DFT results

* an adlayer of NO on Si-terminated NbSi2(10-12), 1.53 nm² cell: optB88-vdW//rev-vdW-DF2 (remark: not checked against measurements; the surface itself rearranges; at best metastable in rev-vdW-DF2) average adsorption energy per adsorbate at a coverage of 0.7 nm⁻² (negative if bound) -2.86 eV, average adsorption energy per adsorbate at a coverage of 2.6 nm⁻² (negative if bound) -2.69 eV, average adsorption energy per adsorbate at a coverage of 7.2 nm⁻² (negative if bound) -2.47 eV, average adsorption energy per adsorbate at a coverage of 7.8 nm⁻² (negative if bound) -2.36 eV, average adsorption energy per adsorbate at a coverage of 9.8 nm⁻² (negative if bound) -2.19 eV, average adsorption energy per adsorbate at a coverage of 10.4 nm⁻² (negative if bound) -2.02 eV
* an adlayer of CO on Ni/Si-terminated NiSi(010) (axes b < a < c), 1.16 nm² cell: optB88-vdW//rev-vdW-DF2 (remark: not checked against measurements) average adsorption energy per adsorbate at a coverage of 0.9 nm⁻² (negative if bound) -1.20 eV, average adsorption energy per adsorbate at a coverage of 3.5 nm⁻² (negative if bound) -1.21 eV, average adsorption energy per adsorbate at a coverage of 5.2 nm⁻² (negative if bound) -1.17 eV, average adsorption energy per adsorbate at a coverage of 6.9 nm⁻² (negative if bound) -1.16 eV, average adsorption energy per adsorbate at a coverage of 8.7 nm⁻² (negative if bound) -1.15 eV, average adsorption energy per adsorbate at a coverage of 10.4 nm⁻² (negative if bound) -1.03 eV
* adlayer of tmeda on Si-terminated NiSi2(111), 1.15 nm² cell, tmeda: tetramethylethylenediamine: optB88-vdW//rev-vdW-DF2 (remark: not checked against measurements; lies above a mixture of thinner and denser layers in rev-vdW-DF2) average adsorption energy per adsorbate at a coverage of 1.7 nm⁻² (negative if bound) -1.40 eV
* surface-bound CO on the Si-terminated (112) plane of tetragonal-phase WSi2, 1.24 nm² of surface per periodic cell: RPBE//rev-vdW-DF2 (remark: not checked against measurements; at best metastable in rev-vdW-DF2; lies above a mixture of thinner and denser layers in rev-vdW-DF2) average adsorption energy per adsorbate at a coverage of 3.2 nm⁻² (negative if bound) -0.23 eV
* N(CH3)3 adlayer on the Al/Ni-terminated NiAl(110) surface, 0.94 nm² of surface per periodic cell: r²SCAN+rVV10//rev-vdW-DF2 (remark: not checked against measurements) average adsorption energy per adsorbate at a coverage of 1.1 nm⁻² (negative if bound) -1.11 eV, average adsorption energy per adsorbate at a coverage of 2.1 nm⁻² (negative if bound) -0.98 eV
* PF3 on Rh(211), 1.07 nm² of surface per periodic cell: optB88-vdW//rev-vdW-DF2 (remark: a forced packing, past saturation) average adsorption energy per adsorbate at a coverage of 7.5 nm⁻² (negative if bound) -1.10 eV
* NH3 adlayer on the Al/Rh-terminated RhAl(110) surface, 1.01 nm² of surface per periodic cell: RPBE//rev-vdW-DF2 (remark: not checked against measurements; at best metastable in rev-vdW-DF2) average adsorption energy per adsorbate at a coverage of 5.9 nm⁻² (negative if bound) -0.04 eV
* an adlayer of cod on Ir(111), 1.03 nm² cell, cod: 1,5-cyclooctadiene: RPBE//rev-vdW-DF2 (remark: not checked against measurements; at best metastable in rev-vdW-DF2; a forced packing, past saturation) average adsorption energy per adsorbate at a coverage of 4.8 nm⁻² (negative if bound) 3.45 eV
* CH3/Al3Ti(110) adlayer system with Al termination, 1.4 nm² of surface per periodic cell: r²SCAN+rVV10//rev-vdW-DF2 (remark: not checked against measurements; the surface itself rearranges; at best metastable in rev-vdW-DF2; may be far too high, as forms that rebuild the surface were set aside) average adsorption energy per adsorbate at a coverage of 11.4 nm⁻² (negative if bound) -1.46 eV, average adsorption energy per adsorbate at a coverage of 12.9 nm⁻² (negative if bound) -1.29 eV, average adsorption energy per adsorbate at a coverage of 13.6 nm⁻² (negative if bound) -1.24 eV
* NO-covered Ru/Si-terminated RuSi(110) in the CsCl structure, 0.97 nm² of surface per periodic cell: RPBE//rev-vdW-DF2 (remark: not checked against measurements; at best metastable in rev-vdW-DF2; lies above a mixture of thinner and denser layers in rev-vdW-DF2) average adsorption energy per adsorbate at a coverage of 13.4 nm⁻² (negative if bound) -0.13 eV, average adsorption energy per adsorbate at a coverage of 14.4 nm⁻² (negative if bound) -0.11 eV
* PF3 adlayer on the Al/Co-terminated CoAl(110) surface, 0.91 nm² of surface per periodic cell: rev-vdW-DF2 (remark: not checked against measurements) average adsorption energy per adsorbate at a coverage of 1.1 nm⁻² (negative if bound) -1.94 eV, average adsorption energy per adsorbate at a coverage of 2.2 nm⁻² (negative if bound) -1.96 eV, average adsorption energy per adsorbate at a coverage of 3.3 nm⁻² (negative if bound) -1.95 eV, average adsorption energy per adsorbate at a coverage of 4.4 nm⁻² (negative if bound) -1.95 eV, average adsorption energy per adsorbate at a coverage of 5.5 nm⁻² (negative if bound) -1.62 eV
* an adlayer of NH3 on Al-terminated Al3Ta(110), 1.4 nm² cell: RPBE//rev-vdW-DF2 (remark: not checked against measurements) average adsorption energy per adsorbate at a coverage of 0.7 nm⁻² (negative if bound) -0.55 eV, average adsorption energy per adsorbate at a coverage of 2.9 nm⁻² (negative if bound) -0.38 eV, average adsorption energy per adsorbate at a coverage of 4.3 nm⁻² (negative if bound) -0.29 eV, average adsorption energy per adsorbate at a coverage of 5.7 nm⁻² (negative if bound) -0.16 eV
* adlayer of chd on Al-terminated RuAl(100), 1.61 nm² cell, chd: 1,3-cyclohexadiene: optB88-vdW//rev-vdW-DF2 (remark: not checked against measurements) average adsorption energy per adsorbate at a coverage of 0.6 nm⁻² (negative if bound) -1.82 eV, average adsorption energy per adsorbate at a coverage of 1.2 nm⁻² (negative if bound) -1.87 eV, average adsorption energy per adsorbate at a coverage of 1.9 nm⁻² (negative if bound) -1.87 eV, average adsorption energy per adsorbate at a coverage of 2.5 nm⁻² (negative if bound) -1.89 eV
* an adlayer of CH3 on Si/Ti-terminated C54-TiSi2(131) (axes a < b < c), 1.11 nm² cell: rev-vdW-DF2 (remark: not checked against measurements; the surface itself rearranges) average adsorption energy per adsorbate at a coverage of 10.0 nm⁻² (negative if bound) -1.94 eV, average adsorption energy per adsorbate at a coverage of 10.9 nm⁻² (negative if bound) -1.79 eV
* adlayer of iPr-dad on Ni(111), 1.32 nm² cell, iPr-dad: 1,4-diisopropyl-1,4-diazabutadiene: r²SCAN+rVV10//rev-vdW-DF2 (remark: not checked against measurements) average adsorption energy per adsorbate at a coverage of 0.8 nm⁻² (negative if bound) -3.21 eV
* surface-bound C6H6 on the Si-terminated (112) plane of tetragonal-phase MoSi2, 1.24 nm² of surface per periodic cell: rev-vdW-DF2 (remark: not checked against measurements; the surface itself rearranges; at best metastable in rev-vdW-DF2; a forced packing, past saturation; lies above a mixture of thinner and denser layers in rev-vdW-DF2) average adsorption energy per adsorbate at a coverage of 2.4 nm⁻² (negative if bound) 0.83 eV
* adlayer of dmbd on Ru(0001), 1.59 nm² cell, dmbd: 2,3-dimethylbutadiene: rev-vdW-DF2 (remark: not checked against measurements) average adsorption energy per adsorbate at a coverage of 0.6 nm⁻² (negative if bound) -2.55 eV, average adsorption energy per adsorbate at a coverage of 1.3 nm⁻² (negative if bound) -2.47 eV, average adsorption energy per adsorbate at a coverage of 1.9 nm⁻² (negative if bound) -2.38 eV, average adsorption energy per adsorbate at a coverage of 2.5 nm⁻² (negative if bound) -2.27 eV
* CH3 overlayer on θ-CuAl2(001) with Al termination, 1.46 nm² of surface per periodic cell: r²SCAN+rVV10//rev-vdW-DF2 (remark: not checked against measurements; the surface itself rearranges) average adsorption energy per adsorbate at a coverage of 4.1 nm⁻² (negative if bound) -2.14 eV, average adsorption energy per adsorbate at a coverage of 6.8 nm⁻² (negative if bound) -2.11 eV, average adsorption energy per adsorbate at a coverage of 8.9 nm⁻² (negative if bound) -1.99 eV
* adlayer of iPr-dad on Co(0001), 1.33 nm² cell, iPr-dad: 1,4-diisopropyl-1,4-diazabutadiene: RPBE//rev-vdW-DF2 (remark: not checked against measurements; a forced packing, past saturation) average adsorption energy per adsorbate at a coverage of 3.0 nm⁻² (negative if bound) 2.71 eV
* adlayer of NO on Si-terminated IrSi(011) (axes b < a < c), 1.57 nm² of surface per periodic cell: RPBE//rev-vdW-DF2 (remark: not checked against measurements) average adsorption energy per adsorbate at a coverage of 0.6 nm⁻² (negative if bound) -0.87 eV, average adsorption energy per adsorbate at a coverage of 2.5 nm⁻² (negative if bound) -1.02 eV, average adsorption energy per adsorbate at a coverage of 3.8 nm⁻² (negative if bound) -1.05 eV
* CH3/CoSi2(111) adlayer system with Si termination, 1.12 nm² of surface per periodic cell: optB88-vdW//rev-vdW-DF2 (remark: not checked against measurements; the surface itself rearranges; at best metastable in rev-vdW-DF2; a forced packing, past saturation; the thin slab's top layer has slid) average adsorption energy per adsorbate at a coverage of 11.7 nm⁻² (negative if bound) -1.63 eV
* an adlayer of AlF on Al/Ir-terminated IrAl(110), 1.02 nm² cell: r²SCAN+rVV10//rev-vdW-DF2 (remark: not checked against measurements; the surface itself rearranges) average adsorption energy per adsorbate at a coverage of 13.7 nm⁻² (negative if bound) -2.81 eV
* NH3 adlayer on the Sc/Si-terminated ScSi(010) surface (c < a < b), 1.16 nm² of surface per periodic cell: rev-vdW-DF2 (remark: not checked against measurements; the program warned about an electronic state) average adsorption energy per adsorbate at a coverage of 5.2 nm⁻² (negative if bound) -0.97 eV, average adsorption energy per adsorbate at a coverage of 6.9 nm⁻² (negative if bound) -0.94 eV, average adsorption energy per adsorbate at a coverage of 7.7 nm⁻² (negative if bound) -0.82 eV
* NH3-covered Al-terminated γ-TiAl(110), 1.37 nm² of surface per periodic cell: optB88-vdW//rev-vdW-DF2 (remark: not checked against measurements; the program warned about an electronic state) average adsorption energy per adsorbate at a coverage of 6.6 nm⁻² (negative if bound) -0.46 eV